Computed values

When a bromine interstitial defect in zirconium mononitride in Fm-3m (most stable site, Br takes a site of N and pushes that atom out, Br next to 4 N and 6 Zr, host N displaced off the lattice sites) is calculated with r2SCAN, the smallest ħω of the three localized Br modes in a rigid host lattice is 32 meV, the Br LVM energy (middle of 3 modes, fixed host) is 32 meV and the highest vibrational mode energy ħω of Br (host atoms fixed) is 34 meV.